Simulation summary

When GdIrSi3 [I4mm] is calculated with optB86b-vdW+U, the near-Fermi-level density of states (DOS, window half-width ≈ 0.2 eV) is 0.293 states/eV per atom, the spin polarisation of the electronic states near the Fermi level is 3.76 % and the maximum site-projected spin moment is 6.884 μ_B. We ran DFT (r2SCAN) on NiCu2Al3 [Cmmm] and found that its near-Fermi-level density of states (DOS, window half-width ≈ 0.2 eV) is 0.186 states/eV per atom and its orientationally averaged ρλ figure of merit is 12.51 10⁻¹⁶ Ω m². We ran r2SCAN-L on LaAu₂Zn₂ [I4/mmm] (ε_[001] = +1%, uniaxial) and found that its near-Fermi-level density of states (DOS, window half-width ≈ 0.2 eV) is 0.587 states/eV per atom. When Zr₂WN [P6₃/mmc] is calculated with DFT (PBEsol), the near-Fermi-level density of states (DOS, window half-width ≈ 0.2 eV) is 0.804 states/eV per atom. When PtPd5 [P-6m2] (on the lattice of PtAg5) is calculated with r2SCAN-L, the near-Fermi-level density of states (DOS, window half-width ≈ 0.2 eV) is 2.725 states/eV per atom. We ran optB88-vdW on RuPt₃Ni₂ [P3m1] and found that its near-Fermi-level density of states (DOS, window half-width ≈ 0.2 eV) is 1.727 states/eV per atom, its spin polarisation of the electronic states near the Fermi level is -38.84 % and its maximum site-projected spin moment is 0.723 μ_B. When SnVS₃Se [P3m1] is calculated with HSE06+D3(BJ), the near-Fermi-level density of states (DOS, window half-width ≈ 0.2 eV) is 0.207 states/eV per atom, the spin polarisation of the electronic states near the Fermi level is 35.12 % and the maximum site-projected spin moment is 1.384 μ_B. We ran vdW-DF3-opt2 on SrAg [R-3m] and found that its near-Fermi-level density of states (DOS, window half-width ≈ 0.2 eV) is 0.593 states/eV per atom and its average Fermi velocity is 5.138 10⁵ m/s.